Calculated properties

Compound; System; Theory; Remark; 0 K thermochemical threshold energy [eV]
the gas-phase ion-pair formation e⁻ + Co(CO)2(NO)(OH2) → Co(CO)2(NO)⁻ + H2O⁺ + e⁻; -; CCSD(T)//ωB97X-D3(BJ); "not checked against measurements; some of this molecule's thresholds have a large triples correction"; 11.32
gas-phase DEA pathway from Fe(CO)4(PF3) to the fragment anion PF3⁻ and its neutral counterpart Fe(CO)4; -; r²SCAN-D4//ωB97X-D3(BJ); "not checked against measurements; the double hybrid and the other functionals disagree; a ground state's spin is unsure"; 1.94
gas-phase ion-pair formation e⁻ + NbF5(OMe2) → NbF4(OMe2)⁺ + F⁻ + e⁻; -; ωB97M-V//ωB97X-D3(BJ); not checked against measurements; 9.07
gas-phase dissociative electron attachment e⁻ + SeMe(tBu) → Se(tBu)⁻ + CH3; -; r²SCAN-D4//ωB97X-D3(BJ); not checked against measurements; 0.61
the gas-phase ion-pair formation e⁻ + LaH(tBu)2 → La(tBu)2⁺ + H⁻ + e⁻; -; ωB97M-V//ωB97X-D3(BJ); not checked against measurements; 6.70
the gas-phase dissociative electron attachment e⁻ + GeCl2(NMe2) → GeCl(NMe2) + Cl⁻; -; CCSD(T)//ωB97X-D3(BJ); not checked against measurements; -1.63
gas-phase dissociative ionization e⁻ + CrO2H(NMe2) → CrO2H + NMe2⁺ (rearranged) + 2 e⁻; -; B2GP-PLYP-D3(BJ)//ωB97X-D3(BJ); "not checked against measurements; the double hybrid and the other functionals disagree; spin-contaminated"; 11.69
the gas-phase dissociative electron attachment e⁻ + Fe(C2Me2)(CO)4 → Fe(C2Me2)(CO)3⁻ + CO; C2Me2: 2-butyne; ωB97M-V//ωB97X-D3(BJ); "not checked against measurements; the double hybrid and the other functionals disagree"; -0.75
the gas-phase dissociative ionization e⁻ + CoCp(NMe3) → Co(NMe3)⁺ + Cp + 2 e⁻; -; B2GP-PLYP-D3(BJ)//ωB97X-D3(BJ); not checked against measurements; 9.26
electron-impact fragmentation of gas-phase WF6(thf) into the WF5(thf)⁺ cation and a neutral fluorine atom, e⁻ + WF6(thf) → WF5(thf)⁺ + F + 2 e⁻; thf: tetrahydrofuran; ωB97M-V//ωB97X-D3(BJ); not checked against measurements; 11.46
gas-phase dissociative ionization e⁻ + MoCpF2 → MoF2 + Cp⁺ + 2 e⁻; -; CCSD(T)//ωB97X-D3(BJ); "not checked against measurements; a ground state's spin is unsure"; 12.06
the gas-phase dissociative ionization e⁻ + Cu(nacnac)(OH2) → Cu(nacnac) + H2O⁺ + 2 e⁻; nacnac: N,N'-dimethyl-2,4-pentanediiminato; ωB97M-V//ωB97X-D3(BJ); not checked against measurements; 12.80